According to r2SCAN+rVV10 with HSE06 band edges, a WN (0001)/Ca3SnO (110) Schottky contact (remark: this method failed a lab check: a barrier's change between two metals on one substrate) has an n-type Schottky barrier height of 0.62 eV and a p-type Schottky barrier height of -0.38 eV.
According to r2SCAN+rVV10, P42/mnm IrO2(100) on I-42d CdSnAs2(101) has a minimum interfacial distance of 2.14 Å and a potential step due to the interface dipole of 1.18 eV.
According to r2SCAN+rVV10 with HSE06 band edges, W(110) on CdF2(111) (fluorite structure) has an n-type Schottky barrier height of 0.28 eV.
According to DFT (r2SCAN), AgZn on AlN(0001) has an interfacial energy per unit area (γ_int) of 1.55 J m⁻².
Measurements on the interface of SiO2 with SiC (4H) find a valence band offset of 2.9 eV (SiC's edge is the higher, (0001) face, internal photoemission) and a conduction band offset of 2.7 eV (SiO2's edge is the higher, (0001) face, internal photoemission). At the r2SCAN+rVV10 with HSE06 band edges level, the trigonal SiO2 (10-10)/SiC (110) [F-43m] heterojunction shows a ΔEv (film relative to the substrate) of -2.60 eV and a ΔEc (film relative to the substrate) of 3.04 eV.
At the r2SCAN with hybrid band edges level, 4H-SiC with an a-Al0.6Hf0.4O1.7 overlayer (remark: a learned potential made the glass) shows a ΔEv (semiconductor relative to the insulator) of 2.729 eV.
At the r2SCAN+rVV10 level, the In (101)/CaSnF6 (01-12) interface shows a minimum interfacial distance of 2.53 Å and a potential step due to the interface dipole of 0.74 eV.
According to r2SCAN+rVV10, I4/mcm Zr2Ni(110) on Fd-3m YRh2(111) has an interface separation energy of 4.62 J m⁻², a minimum interfacial distance of 2.51 Å and a ΔΦ (film relative to the substrate) of 0.23 eV.
According to DFT (r2SCAN), the GaN (000-1)–VCoSi interface has an interfacial energy per unit area (γ_int) of 2.48 J m⁻².
At the r2SCAN with HSE06 band edges level, the crystalline RuZn/a-HfO2 interface, with 7 interfacial O atoms per nm² (remark: a learned potential made the glass; doubtful) shows a p-type Schottky barrier height of 2.753 eV.
At the r2SCAN+rVV10 with HSE06 band edges level, the RuAs2 (010)/MgB7 (001) heterojunction shows a ΔEv (film relative to the substrate) of 0.10 eV and a ΔEc (film relative to the substrate) of -1.06 eV.
According to r2SCAN+rVV10 with HSE06 band edges, the WSe2 (0001)/AlGaAs2 (112) [zincblende (110)] heterojunction has a ΔEv (film relative to the substrate) of 0.42 eV and a ΔEc (film relative to the substrate) of 0.08 eV.
At the DFT (r2SCAN) level, LaC2 on c-BN(110) shows an interfacial energy per unit area (γ_int) of 2.55 J m⁻².
According to r2SCAN+rVV10 with HSE06 band edges, 1L-HgI2/1L-GaSe has a ΔEc (top layer relative to the bottom layer) of -0.518 eV.
At the HSE06+SOC level, In0.5Ga0.5P/In0.25Al0.75P on In0.5Ga0.5P(001) shows a ΔEc (second layer relative to the first layer) of -0.224 eV, a ΔEv (first layer relative to the second layer) of 0.320 eV, a theoretical energy gap of the first layer of 1.936 eV and a theoretical energy gap of the second layer of 2.032 eV.
According to DFT (r2SCAN), the Si (110)–Y3Si5 interface, with segregated Mg has an interfacial energy per unit area (γ_int) of 0.89 J m⁻².